Computed values

When ErPb2SbO6 (space group Fm-3m) is calculated with mBEEF, the mean atomic volume is 14 Å3/atom.
When TaTi (space group P4/nmm) (+3% biaxial strain in the (100) plane, other dimensions held) is calculated with r2SCAN, the theoretical band gap Eg is 0.0 eV.